DFT (PBEsol) gives the (110) surface of GdPtSi (space group I41md) (4.3 Å film) a work function of 3.51 eV.
HISS gives a (010)-oriented Ag5In2Sn2 surface (space group P-1) (film 15.2 angstroms in thickness) a work function of 4.13 eV.
optB88-vdW predicts that the (11-20) surface of TiTaC (space group P3m1) (6.1 Å film) has a work function of 3.06 eV.
r2SCAN+SOC gives a (100)-oriented ScZrTe surface (space group P4/nmm) (film 12.2 angstroms in thickness) a work function of 3.42 eV.
r2SCAN+rVV10 predicts that a (100)-oriented LuCo2Ge2 surface (space group I4/mmm) (film 7.7 angstroms in thickness) has a work function of 4.42 eV.
DFT (PBEsol) predicts that the (11-20) surface of MgLaAg2 (space group P63/mmc) (9.6 Å film) has a work function of 3.38 eV.
DFT (r2SCAN) gives a (001) film of Pd2Al (about 15 Å thick) a work function of 4.72 eV.
DFT (r2SCAN) predicts that a (001)-oriented VCr2 surface (space group I4/mmm) (film 8.6 angstroms in thickness) (remark: doubtful) has a work function of 3.68 eV.
WC gives a (110)-oriented CoGaGe surface (space group F-43m) (film 11.8 angstroms in thickness) a work function of 4.68 eV.
DFT (LDA) gives the (100) surface of MoNi2Si2 (space group P4/mbm) (16.8 Å film) a work function of 5.41 eV.
DFT (PBEsol) predicts that a (110)-oriented RhSn4 surface (space group I41/acd) (film 6.6 angstroms in thickness) has a work function of 4.36 eV.
hybrid DFT (HSE06) predicts that a slab model of the (100) surface of MgSnP (slab thickness of about 9 Å, indexed in the ordered cell, Mg atoms nearest the surface replaced with In) (remark: doubtful: this k-mesh is coarse for a metal) has a work function of 4.29 eV.
hybrid DFT (HSE06) predicts that a (101) film of TaCu5 (about 10 Å thick ({301} on the underlying tetragonal axes), with Ag for the outermost Cu) has a work function of 4.33 eV.
HISS predicts that a slab model of the (100) surface of YAuCuSi2 (~10 Å thick) has a work function of 4.27 eV.
DFT (PBEsol) gives a (110)-oriented NiAlGe surface (space group F-43m) (film 5.9 angstroms in thickness) a work function of 4.66 eV.
DFT (PBEsol) gives a (110)-oriented CaIr2Sn2 surface (space group P4/nmm) (film 6.5 angstroms in thickness) a work function of 3.79 eV.
rMS-RPBEl gives a (001)-oriented LaRhSi surface (space group P213) (film 12.7 angstroms in thickness) a work function of 3.03 eV.
HSE12s+SOC predicts that a (10-10)-oriented SrPd2In surface (space group R-3m) (film 8.0 angstroms in thickness) has a work function of 3.20 eV.
hybrid DFT (HSE06) predicts that a (110)-oriented Zr2Pd2AlSb surface (space group I-42d) (film 8.8 angstroms in thickness) (remark: doubtful) has a work function of 3.88 eV.
r2SCAN+D3(BJ) predicts that a (11-20)-oriented Pt3Cu4 surface (space group R3m) (film 6.7 angstroms in thickness) has a work function of 4.68 eV.
r2SCAN+SOC predicts that a (100)-oriented α-TiAu surface (film 8.3 angstroms in thickness) has a work function of 3.74 eV.
DFT (PBEsol) predicts that a (010)-oriented AgIn5 surface (space group Cmmm) (film 19.6 angstroms in thickness) has a work function of 4.14 eV.
WC predicts that the (110) surface of Ba3Cu2Si4 (space group C2/m) (7.7 Å film) has a work function of 2.96 eV.
DFT (r2SCAN) predicts that a slab model of the (110) surface of Y4PtIn3 (slab thickness of about 10 Å, indexed in the ordered cell, Y atoms nearest the surface replaced with Lu) has a work function of 3.71 eV.